1. ordered Al1.5Ga0.5O3 (R-3, #148): MACE-MPA-0 (machine-learned potential) energy relative to the ordered R3 structure 2.712 meV per atom
2. ordered In0.5Ga1.5O3 (R-3, #148), R-3 ordering, 12% unlike pairs: r2SCAN (remark: doubtful: it includes the strain energy of another functional's geometry) energy relative to the ordered R3 structure 3.423 meV per atom